First-principles data

Calculations on BiO₈SmV₂ in I4̄m2, #119 with PBE+U yield a formation energy from the elements of -2.67 eV atom⁻¹.

Calculations on HfN₃TiZr in P3m1, #156 (biaxially strained by +3% in the (0001) plane, cell otherwise fixed) with GGA-PBEsol yield a ⟨dNN⟩ of 2.234 Å, a minimum distance from Ti to its nearest neighbors of 2.189 Å and a d_max from Ti to its first coordination shell of 2.247 Å.